NiCd3O4 (space group Pmmm)
functional: PBEsol
formation energy from the elements: -0.9 eV/atom

PdAgO2 (space group P2/m)
functional: r2SCAN
V/N: 13 Å^3/atom

Ca2Au2PSb (space group P3m1), at 3 GPa
functional: HSE06
calculated energy band gap: 0.0 eV

ZnAl2SnO6 (space group P-3m1)
functional: r2SCAN+D3(BJ)
remark: without LO-TO splitting
highest-frequency Γ mode without LO–TO splitting: 933 cm^-1

PdAl2 (space group P-62m)
functional: LDA
softest optical mode frequency at q = 0 (negative if unstable): 30.19 cm^-1

RbInPH (space group P63mc)
functional: r2SCAN
softest optical mode frequency at q = 0 (negative if unstable): 46.80 cm^-1
⟨ε∞⟩: 5.863
directionally averaged long-wavelength refractive index: 2.421

NbCoIrSi2 (space group I-4m2)
functional: HSE06
bulk modulus B0: 237 GPa

Cu2In4SbPSe4 (space group C222)
functional: PBEsol
calculated energy band gap: 0.0 eV

BaAuNiGa (space group R3m)
functional: PBEsol
V/N: 23 Å^3/atom

Zr3S2Se4 (space group P-3m1), (0001)-plane biaxial strain: +2%
functional: HSE06+D3(BJ)
V/N: 24 Å^3/atom

ZnIn2SnO6 (space group R-3)
functional: PBEsol
Debye characteristic temperature from elastic data: 416.8 K

niobium, (001)-plane biaxial strain: +1%
functional: EAM (force field)
energy relative to the unstrained structure: 2.385 meV per atom
mean in-plane stress (negative in compression): 2.039 GPa

Zn3Ga2Se6 (space group R3), +2% uniaxial strain along [0001]
functional: r2SCAN
lattice parameter along the a axis: 6.840 Å
cell parameter along the c axis: 19.75 Å
density: 5.040 g/cm^3
mean nearest-neighbor separation: 2.414 Å
minimum first-shell distance around Se: 2.373 Å
longest Se bond length in the first coordination shell: 2.520 Å

Au2ZnSnS3Te (space group Cm), same cell size and shape as Au2CdSnS3Te
functional: r2SCAN
DOS within ~0.2 eV of EF: 0.142 states/eV per atom

ZrTi2O6 (space group Cm)
functional: MACE-MPA-0 (machine-learned potential)
formation energy from the elements: -3.3 eV/atom

CdHg4STe4 (space group Imm2), same cell size and shape as MgHg4STe4
functional: HSE06
calculated energy band gap: 0.2 eV

TiSiC2 (space group P-4m2)
functional: PBEsol
formation energy from the elements: -0.1 eV/atom

Pb2Cd2S3Te (space group Cm), +1.6% uniaxial strain along [010], other dimensions held
functional: HSE06
remark: doubtful: the k-points may have missed a band edge, or a crossing of bands
calculated energy band gap: 1.3 eV

Ge3Si (space group R3m), +2% biaxial strain in the (0001) plane, other dimensions held
functional: GFN1-xTB (tight binding)
energy relative to the unstrained structure: 9.546 meV per atom
mean in-plane stress (negative in compression): 3.030 GPa

ZrIrCuIn (space group F-43m)
functional: r2SCAN
DOS within ~0.2 eV of EF: 0.659 states/eV per atom
⟨vF⟩: 3.989 10⁵ m/s
polarization-averaged intraband plasma energy: 4.262 eV
(ρλ)_avg over directions: 12.00 10⁻¹⁶ Ω m²

Ca3MgTe4 (space group Pm-3m)
functional: PET-OMAD-S (machine-learned potential)
S-wave velocity of the polycrystalline material: 2.404 km s⁻¹
Debye characteristic temperature from elastic data: 255.1 K

Ag4AuSn (space group C2)
functional: PBEsol
V/N: 18 Å^3/atom

In2Se5S (space group P1), -1% uniaxial strain along [001]
functional: TASK
calculated energy band gap: 1.4 eV

CdIn2PbO6 (space group R-3)
functional: rMGGAC
calculated energy band gap: 1.0 eV

Y2Zr3Zn2 (space group R3m)
functional: MS0
remark: doubtful: the average over energy may be far from the value at the Fermi level itself, and can even change the other way
DOS within ~0.2 eV of EF: 0.528 states/eV per atom

CuGaCl4 (space group I-4)
functional: vdW-DF
remark: doubtful: it relaxed to a cell whose proportions differ from the given one's by over 8%; without LO-TO splitting
highest-frequency Γ mode without LO–TO splitting: 325 cm^-1

Co2P2SeS (space group P21)
functional: r2SCAN+rVV10
remark: doubtful
directional harmonic mean hole mass ⟨1/mh*⟩⁻¹: 0.449 m_e

HfTi2C3 (space group P-3m1), P = 10 GPa
functional: PBEsol
V/N: 12 Å^3/atom

LaHgS2 (space group Pmma)
functional: MACE-MPA-0 (machine-learned potential)
V/N: 25 Å^3/atom

Ti3VC2Si2 (space group Pm)
functional: PBEsol
remark: without LO-TO splitting
highest-frequency Γ mode without LO–TO splitting: 692 cm^-1

In2GaAlAs4 (space group R3m)
functional: HSE06
formation energy from the elements: -0.4 eV/atom

KAu2PSe4 (space group I222)
functional: evGW0@r2SCAN
calculated minimum direct band gap: 2.671 eV